{"formula": "CaRhSi3", "sg": "I4mm", "xc": "r²SCAN", "formation energy [eV/atom]": -0.6}
{"formula": "Ag2CdSnSeS3", "sg": "#7", "xc": "r²SCAN", "formation energy [eV/atom]": -0.4}